First-principles data

Compound, Symmetry, Theory, Result
FeTi(PO4)2, P1, r2SCAN+U, Fe 3d electron count per atom (filled states) 6.1; occupied Fe 3d band centre relative to the VBM -4.43 eV; Ti 3d electron count per atom (filled states) 1.9; occupied Ti 3d band centre relative to the VBM -6.62 eV; P 3p electron count per atom (filled states) 1.0; occupied P 3p band centre relative to the VBM -7.83 eV
Zr3SiN, Cmcm, r2SCAN, Zr 4d electron count per atom (filled states) 2.9; DOS-weighted average of E − EF over occupied Zr 4d states -2.18 eV; Si 3p electron count per atom (filled states) 3.0; DOS-weighted average of E − EF over occupied Si 3p states -2.70 eV; N 2p electron count per atom (filled states) 4.1; DOS-weighted average of E − EF over occupied N 2p states -4.68 eV
Ca2Pt4SnSb3, P-4m2, r2SCAN, Sb 5s electron count per atom (filled states) 1.7; DOS-weighted average of E − EF over occupied Sb 5s states -10.23 eV; Sb 5p electron count per atom (filled states) 3.6; DOS-weighted average of E − EF over occupied Sb 5p states -4.10 eV
Sc5TiAu6, Immm, r2SCAN, Sc 3d electron count per atom (filled states) 1.9; DOS-weighted average of E − EF over occupied Sc 3d states -2.43 eV; Ti 3d electron count per atom (filled states) 2.9; DOS-weighted average of E − EF over occupied Ti 3d states -1.08 eV; Au 5d electron count per atom (filled states) 9.6; DOS-weighted average of E − EF over occupied Au 5d states -5.17 eV
K2LiAsS4, Fddd, r2SCAN+rVV10, K 3p electron count per atom (filled states) 6.0; occupied K 3p band centre relative to the VBM -13.34 eV; As 4s electron count per atom (filled states) 1.4; occupied As 4s band centre relative to the VBM -12.85 eV; As 4p electron count per atom (filled states) 2.8; S 3p electron count per atom (filled states) 4.8
Rh2Sn3S3, R-3, r2SCAN, Rh 4d electron count per atom (filled states) 8.3; occupied Rh 4d band centre relative to the VBM -2.89 eV; Sn 5s electron count per atom (filled states) 1.5; occupied Sn 5s band centre relative to the VBM -7.44 eV; Sn 5p electron count per atom (filled states) 2.1; S 3p electron count per atom (filled states) 4.5
Ac2PaNpN6, P2_1/c, r2SCAN, N 2p electron count per atom (filled states) 3.7; occupied N 2p band centre relative to the VBM -2.22 eV
LaPd6Au6, Immm, r2SCAN, La 5d electron count per atom (filled states) 1.9; DOS-weighted average of E − EF over occupied La 5d states -3.37 eV; La 4f electron count per atom (filled states) 0.2; DOS-weighted average of E − EF over occupied La 4f states -2.61 eV; Pd 4d electron count per atom (filled states) 9.4; DOS-weighted average of E − EF over occupied Pd 4d states -2.47 eV